At the r2SCAN level, SrCu2(BO3)2 [No. 121] shows a bulk modulus B0 of 79 GPa.
According to r2SCAN, the (1 1 0) surface of alpha′-FeCo has a workfunction of 4.92 eV.
At the r2SCAN+rVV10 level, Hg3W8Se16 [P-3m1] shows a bulk modulus B0 of 43 GPa.
According to r2SCAN, La7PdTa7MoO32 [No. 1] has a mass density of 7.53 g cm⁻³, an energy relative to competing phases of 46 meV/atom and a cohesive energy (E_coh) of 7.07 eV atom⁻¹.
According to r2SCAN, HfTi2AlN [Cmcm] has an elastic shear modulus of 115 GPa and a Young's modulus E of 276 GPa.
At the G0W0@r2SCAN (with r2SCAN's spin-orbit coupling added) level, Ba3V6O17(O2) [No. 1] shows a calculated lowest direct G₀W₀ quasiparticle gap including SOC of 4.84 eV and a calculated direct QP gap minus fundamental QP gap (G_0W_0, SOC included) of 0.02 eV.
At the r2SCAN+rVV10 level, AgMgCl3 [R-3] shows a bulk modulus B0 of 46 GPa.
According to r2SCAN+rVV10, Zr3InN [No. 63] has a calculated E_gap of 0.00 eV.
At the r2SCAN level, TaW2N3 [No. 152] shows an elastic shear modulus of 215 GPa and a Young's modulus E of 532 GPa.
At the r2SCAN+U, scaled to measurement level, CaHfO3 [No. 148] shows an Eem(Mn²⁺) from r²SCAN+U of 2.18 eV.
At the r2SCAN+U level, Mn3(PO4)2 [No. 14] shows a bulk modulus B0 of 88 GPa.
According to r2SCAN, Sc2Pt3Bi [P4/mmm] has a formation energy of -0.97 eV atom⁻¹.
At the r2SCAN level, Hf2VCrSi2 [No. 115] shows an average volume per atom of 15.9 Å³ per atom.
At the r2SCAN level, Mn2Co8Ir10B [No. 160] shows a calculated E_gap of 0.00 eV.
At the HSE06 level, TiGe2F8 [No. 14] shows a calculated E_gap of 4.34 eV.
According to G0W0@r2SCAN, Al2SbAs [No. 31] (start: r²SCAN) has a smallest direct quasiparticle gap from G0W0 on top of r2SCAN of 1.67 eV and an energy of the minimum direct gap above Eg in r²SCAN-based G₀W₀ of 0.00 eV.
According to HSE06, SrMnTeO6 [No. 149] has a calculated E_gap of 4.31 eV.
At the r2SCAN+rVV10 level, the (102) surface of Na3CuSc2In2S8 [P2/m] shows a surface energy σ of 0.56 J m⁻².
At the r2SCAN+U+rVV10 level, LiCa2Mg12Ni4AlO20 [No. 12] shows a minimum eigenvalue of the hole effective-mass tensor of 1.85 m_0, a mh* along the heaviest direction of 8.64 m_0, an energy separation between the VBM and the opposite-spin valence band edge of 0.00 eV and a separation ΔE between the top valence band and the next lower band at the hole band edge of 0.19 eV.
At the r2SCAN level, the (1 1 -2) surface of Sc4NbC4 [No. 12] shows a surface energy σ of 1.30 J m⁻².
At the r2SCAN level, YScO3 [No. 148] shows a mass density of 4.63 g cm⁻³, an energy relative to competing phases of 61 meV/atom and a cohesive energy (E_coh) of 7.14 eV atom⁻¹. In experiments on YScO3 (perovskite, Pnma), the density is 4.931 g/cm³ (from unit-cell volume).
According to B3LYP, Sn12Ge11TeO48 [No. 65] has a calculated E_gap of 1.93 eV.
At the PBEsol level, the (110) surface of Rh3In5SiTe [Fmm2] shows a workfunction of 4.27 eV.
According to spin-polarised G0W0@HSE06, SrFeO3 [No. 221] (start: HSE06) has an E(lowest unoccupied d) − E_CBM (G₀W₀/HSE06) of 0.00 eV.
At the r2SCAN level, Lu3Si6N11 [No. 100] shows a mass density of 6.05 g cm⁻³, an energy relative to competing phases of 28 meV/atom and a cohesive energy (E_coh) of 6.17 eV atom⁻¹.
According to r2SCAN+D4, Al3RhS6 [No. 43] has a formation energy of -1.04 eV atom⁻¹.
According to r2SCAN+rVV10, K2YNi4Ge4 [No. 139] has a calculated E_gap of 0.00 eV.
According to r2SCAN, the (1 1 1) surface of Cd2Ta2O7 [No. 227] has a surface energy σ of 1.38 J m⁻².
According to the study of doping limits (r2SCAN, against HSE06's band edges), LiMgAlSi3As6 [P21] has a p-type Fermi-level pinning energy above the valence-band maximum of 0.68 eV, a depth of the n-type pinning level below the bottom of the conduction band of 0.78 eV and a minimum of the electron and hole doping limits of 0.68 eV.
According to r2SCAN, LiMn3Nb8O16 [No. 156] (remark: the magnetic order is undecided) has a maximum local moment m_max of 3.85 μB, a magnetic polarization J of 0.17 T, a Fermi-level spin polarization magnitude of 3 % and a FM stabilisation energy against the most favourable competing order of -19 meV per magnetic atom.
At the HSE06 level, KCu3Ge4Si3S12 [No. 218] shows a calculated E_gap of 3.09 eV.
According to HSE06, RaB2O4 [No. 58] has a calculated minimum direct band gap of 6.50 eV.